Simulation summary

When the aqueous cleavage of the Si-Br bond of Si(SiH3)3-Br (a cluster model of silicon after a halogen's etch) by OH⁻ (4 further explicit waters, etchant at 1 mol/L, direct path with no adduct) is calculated with ωB97M-V/C-PCM//B3LYP-D4 (remark: this method missed its lab check), the Gibbs energy of the reactant complex relative to the separated reactants (25 °C) is 30.7 kJ/mol and the Gibbs energy of the product complex relative to the separated reactants (25 °C) is -95.4 kJ/mol. We ran ωB97M-V/SMD//B3LYP-D4 on the Mo-O bond-breaking step in wet etching of MoO3 (modeled by the MoO2(OH)-OMoO2OH cluster) by liquid water (hydrolysis pathway, in pure water, 3 extra water molecules treated explicitly) (remark: this method missed its lab check; includes the metal's uptake of water; the metal may hold too few waters; forms with a further bridge, which can be much lower, were left out) and found that its Gibbs energy of the reactant complex relative to the separated reactants (25 °C) is -10.8 kJ/mol and its Gibbs energy of the product complex relative to the separated reactants (25 °C) is 13.8 kJ/mol. When the aqueous cleavage of the Ti-N bond of Ti(OH)3-NHTi(OH)3 (a cluster model of the oxidised surface of a nitride of Ti) by two HF (3 additional explicit water molecules, 1 M preassociated etchant, incoming ligand binds to the metal first) is calculated with PBE0-D3(BJ)/SMD//B3LYP-D4 (remark: this method missed its lab check; includes the metal's uptake of water; the metal may hold too few waters; forms with a further bridge, which can be much lower, were left out), the Gibbs energy of the reactant complex relative to the separated reactants (25 °C) is -34.4 kJ/mol. When Si–O bond cleavage in Si(CH2Cl)(CH3)2-OSiH3 (silylated oxide or low-k film cluster model) by OH⁻ in aqueous solution (3 added explicit waters, c(etchant) = 1 mol/L, along the associative path) is calculated with r2SCAN-D4/SMD//B3LYP-D4 (remark: this method missed its lab check), the Gibbs energy of the reactant complex relative to the separated reactants (25 °C) is 29.2 kJ/mol, the Gibbs energy of the first transition state relative to the separated reactants (Si-O forms, 25 °C) is 63.2 kJ/mol, the Gibbs energy of the intermediate relative to the separated reactants (adduct, 25 °C) is 52.2 kJ/mol, the Gibbs energy of the second transition state relative to the separated reactants (Si-O breaks, 25 °C) is 57.6 kJ/mol and the Gibbs energy of the product complex relative to the separated reactants (25 °C) is -5.4 kJ/mol.